Q: What does HSE06 ΔSCF on r2SCAN+rVV10 geometries give for a C atom (in C2H5S; bonded to 3 H and C) of reacted EtSH (split into C2H5S (on Al) and H (on O)) on α-Al₂O₃(11̄02) after hydroxylation, with 4.1 OH/nm² in terminal and 4.1 OH/nm² in bridging positions (adsorption density 0.82 nm⁻²) (remark: not checked against measurements; other products may be lower)?
A: The shift in carbon 1s binding energy from that of C bonded to 3 H and C in ethyl mercaptan vapor is -1.10 eV.

Task: estimate the r2SCAN+rVV10 result for a top Fe atom (originally bonded to 5 F) on fivefold-coordinated site on FeF₃(011̄2) (cell area 1.33 nm²).
Answer: Bader charge of the Fe atom 2.07 e and d_min(Fe–surface) 1.85 angstrom

Q: What does ωB97X-D3(BJ) give for the pre-reaction complex of the gas-phase protolysis WCl₅ + CH₃C(O)OH → W(CH₃C(O)O)Cl₄ + HCl (spin-1/2 state)?
A: The S − ΣS(free reactants) at 298 K, 1 bar is -165.1 J/(mol K), the overall charge on the first reactant's atoms by Hirshfeld (stockholder) partitioning is -0.20 e and the excess of spin-up over spin-down electrons on the first reactant's atoms is 0.97.

Task: estimate the r2SCAN result for an ordered alloy with germanium at a site fraction x = 1/8 on the indium sublattice of indium phosphide (InP) (F4̄3m) (charge-neutral In₇GeP₈ cell with F4̄3m symmetry, under [111] uniaxial tensile stress, remaining stresses zero).
Answer: ε_trans (⊥ load, ⊥ [11̄0]) at ε_axial = +15% -2.7 %, ε_trans (⊥ load, ⊥ [11̄0]) at ε_axial = +17.5% -2.8 % and ε_trans (⊥ load, ⊥ [11̄0]) at ε_axial = +20% -2.8 %

Q: What does HSE06 give for Ga on the Zr site complexed with Nb on the Zr site in monoclinic zirconia (charge -1, spin 1/2, about C1 symmetry, nucleus: Nb with 7 O at 1.99 to 2.28 Å, part of the defect and with the most spin) (remark: not checked against measurements)?
A: The nuclear quadrupole coupling constant for niobium-93 is 127 MHz and the quadrupole asymmetry parameter is 0.20.

Task: estimate the r2SCAN result for Si on the Hf site complexed with Ta on the Hf site in monoclinic hafnium oxide (global-minimum configuration found for each charge state) (remark: the supercell may bias an open shell's anisotropy; not checked against measurements).
Answer: algebraically smallest eigenvalue of P_ij, the elastic dipole tensor, in the 0 charge state (positive if the crystal expands) -8.3 eV, second-largest principal component of the elastic dipole tensor for charge state 0 (positive if the defect expands the lattice) -0.3 eV and largest eigenvalue of the defect force-dipole tensor at charge 0 (positive when the defect expands the lattice) 1.6 eV

Task: estimate the TASK result for Ge on Si's site near the interface of SiO2 on Si0.5Ge0.5(001) strained to Si (a-SiO₂ side, 5.8 Å from interface 1, site with 4 O nearest neighbors) (remark: one site in one model; shallow levels aren't counted).
Answer: charge state with the lowest formation energy at every Fermi level in the Si₀.₅Ge₀.₅ gap 0.00 e

Q: What does LAK ΔSCF on r2SCAN geometries give for the nearest metal to an H on metal at an O vacancy holding one H (charge +1) in amorphous In-Zn-O with In:Zn = 5:1 (remark: not checked against measurements; a learned potential made the glass; without the cell's charged background, about 0.2 eV higher per unit of positive charge; some sites include a lasting rearrangement of the glass)?
A: The ΔE_B(Zn 2p) relative to the Zn average in the defect-free film (minimum of 7 Zn sites) is 0.31 eV and the shift in Zn 2p core-electron binding energy (ΔCEBE) from the Zn average of the film without defects, maximum of 7 zinc sites is 0.55 eV.

Q: What does r2SCAN+rVV10 give for a free-standing ZrO₂ slab (parent phase: tetragonal P42/nmc, orientation: (101), cation layers: 6) (bare slab with 2 Ga replacing surface-layer Zr and 1 oxygen vacancy per 45 Å² in-plane cell, indices in the 3.6 × 3.6 × 5.2 Å basis) (remark: not checked against measurements; the k-mesh can miss a band edge)?
A: The ionization potential (IP) at the face nearest the dopants is 7.30 eV, the ionisation energy of the far face is 7.16 eV, the surface electron affinity on the side of the slab closer to the dopants is 3.29 eV, the EA (far face) is 3.15 eV and the calculated E_g (counting any surface states) is 4.01 eV.

Task: estimate the transition-state theory on r2SCAN+rVV10 result for the reaction O-H* + Ti(NMe2)4 → O-Ti(NMe2)3* + HNMe2 (first ligand exchange) on AlN(101̄0) with adsorbed OH (one per top Al) and H (one per top N) (surface supercell of 0.93 nm²) (remark: this method missed its lab check on barriers; a lower path may exist).
Answer: log10[k(100 °C)/s⁻¹], starting from the adsorbed state 11.5, log10[k(200 °C)/s⁻¹], starting from the adsorbed state 11.6, log10[k(300 °C)/s⁻¹], starting from the adsorbed state 11.7 and log10[k(400 °C)/s⁻¹], starting from the adsorbed state 11.7

Q: What does DD-r2SCAN give for Ge on the Si site complexed with H in an interstitial position in α-quartz silica (global-minimum configuration found for each charge state) (remark: not checked against measurements)?
A: The (1+/1−) transition level above the valence band is 6.61 eV, the pressure coefficient of the energy separation from the VBM up to the (+1/-1) level is 115 meV/GPa and the pressure coefficient of E_C − ε(+1/-1) is 14 meV/GPa.

Task: estimate the G0W0@ωB97X-D3(BJ)//ωB97X-D3(BJ) result for gaseous CuCp(CNMe) (name: (cyclopentadienyl)(methyl isocyanide)copper) (remark: not checked against measurements).
Answer: BE of occupied level 13 (levels counted from the highest, degeneracies grouped) 19.1 eV, BE of occupied level 14 (levels counted from the highest, degeneracies grouped) 21.5 eV, BE of occupied level 15 (levels counted from the highest, degeneracies grouped) 25.5 eV, BE of occupied level 16 (levels counted from the highest, degeneracies grouped) 25.9 eV and BE of occupied level 17 (levels counted from the highest, degeneracies grouped) 30.5 eV

Task: estimate the LAK on r2SCAN geometries result for ZnTe (F-43m) with As on 1.56% of the Te sites (2.8×10²⁰ cm⁻³) (periodic array of neutral dopants, at the undoped r2SCAN+rVV10 lattice, no spin-orbit coupling) (remark: not checked against measurements).
Answer: depth of E_F below the valence-band edge for rigid undoped-host bands with the same hole count 0.102 eV and Fermi-level DOS of the undoped crystal in the rigid-band approximation (RBA) at the same hole density p 4.2e+21 per eV per cm³

Task: estimate the harmonic transition-state theory on r2SCAN+rVV10//rev-vdW-DF2 result for the reaction Ir(C2H4)2(Cp)* → Ir(cyclo[CCHCHCHCH])(C2H4)2* + H* on Ir(111) (remark: the same calculation in rev-vdW-DF2 missed its lab check on barriers; the barrier may be too low, as DFT didn't follow the whole path; no saddle, as the path falls straight to the products).
Answer: 200 °C forward rate constant, log10(k/s⁻¹) 11.8, 300 °C forward rate constant, log10(k/s⁻¹) 12.1 and 400 °C forward rate constant, log10(k/s⁻¹) 12.2

Q: What does PBEsol give for hydrogen diffusion along the CSL heterointerface of Ir(111) and N-terminated TaN(0001) in the WC structure (lattices matched 16:13 by surface cells, in-plane rotation 13.9°, TaN lattice strained to fit by 2.7% and 2.7%) (remark: the same calculation in r2SCAN missed its lab check; an idealized interface)?
A: The H_i migration barrier, [1̄01] direction is 0.91 eV and the H_i migration barrier, [12̄1] direction is 0.91 eV.

Q: What does r2SCAN give for the recoil ejection of Cl from the surface of initially bare Cu(110), then modified (added Cl: 8.4 per nm²) (kick along the outward normal to the Cl atom, which has 3 Cl-Cu bonds to the surface and lies 0.41 Å below the highest atom, 0.72 nm² cell at 0 K) (remark: this method missed its lab check on differences between elements' cohesive energies)?
A: The energy to remove a neutral Cl atom to infinity without relaxation is 3.17 eV.